Computed values

1. AgKBr2 in P4/mmm, #123, SL with (m, n) = (1, 1): GW (G0W0@PBE) theoretical band gap 2.49 eV
2. Ni2SrBaS6 in P-6m2, #187, SL with (m, n) = (1, 1): MN12-SX (remark: doubtful) theoretical band gap 0.69 eV
3. Cu2Au in Cmcm, #63: DFT-HSE06 theoretical band gap 0.00 eV
4. PbSn2GaIr4 in P-6m2, #187, SL with (m, n) = (1, 1): MS2 theoretical band gap 0.00 eV
5. BaSrSb4 in P-1, 2 + 2 superlattice: DFT (LDA) theoretical band gap 0.00 eV
6. MgLaCu2 in P63/mmc: DFT-r2SCAN theoretical band gap 0.00 eV
7. Sn2Hf2S2Se5Te in P3m1, #156, SL with (m, n) = (2, 2): DFT-PBEsol theoretical band gap 0.00 eV
8. Ag2SiSSe2 in Cmc21: DFT-HSE06 theoretical band gap 1.85 eV
9. VSeS in P-3m1, #164, SL with (m, n) = (2, 2): PBEsol+DMFT theoretical band gap 0.00 eV
10. Al2SeSBrCl in Pm, 1 + 1 superlattice: PBEsol+D3 theoretical band gap 2.33 eV
11. AgLuTe2 in P-3m1, #164: SCAN theoretical band gap 0.88 eV
12. cubic LaAlO3 in Pm-3m: DFT-HSE06 theoretical band gap 4.91 eV [observed: LaAlO3 (perovskite, R-3c): band gap 5.6 eV]
13. Co4ZrTiSi4 in Pmmn, 2 + 2 superlattice: BEEF-vdW theoretical band gap 0.00 eV
14. orthorhombic potassium niobate: DFT-HSE06 theoretical band gap 3.58 eV
15. TiTaNbCo in F-43m: DFT-HSE06 theoretical band gap 0.00 eV
16. ZnMgBa2N in P4/mmm, #123: HSE12 theoretical band gap 0.00 eV
17. ScRbSeS in Pc, #7, SL with (m, n) = (2, 2): PBEsol0 theoretical band gap 3.27 eV
18. Cd2Zn2Ca2Ba in R-3m, #166: DFT-HSE06 theoretical band gap 0.00 eV
19. Ir2FeMo in P4/mmm, #123: DFT-HSE06 theoretical band gap 0.00 eV
20. NbVC2 in Pmmm, 3 + 3 superlattice: DFT-HSE06 theoretical band gap 0.00 eV
21. Co2Ir3Zn3 in Pmmn, #59, SL with (m, n) = (2, 2): DFT-HSE06 (remark: doubtful: the cell isn't fully relaxed) theoretical band gap 0.00 eV
22. CdPt2Ca2 in Immm, #71: DFT-r2SCAN theoretical band gap 0.00 eV
23. ZrTaSiGe3 in Pmm2, 2 + 2 superlattice: HISS theoretical band gap 0.00 eV
24. Ni2GaSiGe2 in P1: DFT-HSE06 theoretical band gap 0.00 eV